| compound | space group | system | theory | remark | lowest principal component of the activation elastic dipole tensor, transition state minus the orientation average of the ground state (positive if the crystal expands) [eV] | middle principal value of the elastic dipole difference between the transition state and the orientational average of the ground state, positive for expansion [eV] | highest principal value of the activation elastic dipole tensor (saddle point minus orientation-averaged ground state, positive for expansion) [eV] |
|---|---|---|---|---|---|---|---|
| Si2N2O | Cmc21 | He migration by the interstitial mechanism, path: the lowest for long-range travel along one line, charge 0 | DFT (r2SCAN) | not checked against measurements | -0.7 | 0.0 | 3.2 |
| calcium fluoride (CaF2) | Fm-3m, cubic | Ag hopping between interstitial positions, path: the lowest for long-range travel, charge +1 | DFT (r2SCAN) | depends on the cell's size; an unconfirmed saddle; not checked against measurements | -1.2 | 7.3 | 12.4 |